Simulation summary

At the DFT-r2SCAN level, ThCoGe (P4/nmm) (no spin) shows an average volume per atom of 20 Å³/atom.
At the DFT-r2SCAN level, Y₂InSn₃ (Amm2) shows a crystallographic density D_x of 6.87 g/cc, a decomposition energy (negative if stable) of 25 meV atom⁻¹, an atomization energy per atom of 4.02 eV/atom and an electronic DOS g(E_F) of 0.52 per eV per atom.
According to a search for surface states (r2SCAN), MgZrN2 (I41/amd) (remark: may differ on a face or cut of like energy) has a calculated energy depth to which empty surface states extend into the bandgap of 0.00 eV, a calculated band gap narrowing due to occupied surface states of 0.33 eV and a calculated total extent of surface states into the band gap of 0.33 eV.
At the DFT-PBEsol level, BaMg₄Si₃ (P4/mmm) shows a surface energy weighted by Wulff facet area fractions of 0.83 J m⁻², a percentage area of the main crystallographic form in the equilibrium habit of 43 %, an ECS flatness of 1.125, an elongation ratio of the Wulff shape of 1, an equilibrium crystal shape (ECS) sphericity Ψ of 0.93 and a nanoparticle formation energy (size 5 nm) of -0.161 eV/atom.
According to DFT-r2SCAN, an isolated Li solute atom in Zr₃C₂ (R3̄m) has a ΔH_sol(Li) of 2.18 eV, an enthalpy of dissolution per Li atom at saturation of 2.18 eV and a Li-induced volume change per dopant atom of -1.5 Å³.
According to DFT-r2SCAN, LiRu₃Al₄ (Pmmm) has a total magnetic moment per atom of 0.0 Bohr magnetons per atom.
At the DFT-r2SCAN level, HfNbN (P4/nmm) shows a K_0 of 220 GPa.
At the DFT-r2SCAN level, the Sc₂InN (101̄0) surface (P6₃/mmc) shows a workfunction of 3.5 eV.
According to DFT-r2SCAN, Sr₄Au₇Sn₉ (P4̄m2) has a crystallographic density D_x of 9.02 g/cc, a decomposition energy (negative if stable) of 18 meV atom⁻¹, an atomization energy per atom of 3.57 eV/atom and an electronic DOS g(E_F) of 0.34 per eV per atom.
At the DFT-HSE06 level, Rb₂AgHg₂Cl₈ (C2/m) shows a calculated E_gap of 1.7 eV.
According to DFT-r2SCAN, BiAl₂S₄ (P4/nnc) has a crystallographic density D_x of 3.75 g/cc, a decomposition energy (negative if stable) of -41 meV atom⁻¹ and an atomization energy per atom of 4.07 eV/atom.
At the HSE06+D3 level, TmOBr (P4/nmm) shows an average volume per atom of 19 Å³/atom.
At the an optimally tuned hybrid (PBE-based) level, brookite TiO₂ (Pbca) shows a calculated energy difference ΔE_g between the smallest direct and fundamental band gaps using the optimally tuned (OT) hybrid of 0.00 eV, a tuned short-range exact-exchange admixture of 21.3 % and a position variance ⟨r²⟩ − ⟨r⟩² of the tuning Wannier function of 1.10 Å².
At the DFT-PBEsol level, the NiAs-type VP (101̄2) surface (P6₃/mmc) shows a surface formation energy of 2.2 J m⁻².
At the DFT-r2SCAN level, the (001) surface of MnNi2 (I41/amd) shows a workfunction of 4.5 eV.
At the r2SCAN+rVV10 level, NiZrTe₂ (Cmce) shows a formation enthalpy of -0.8 eV/atom.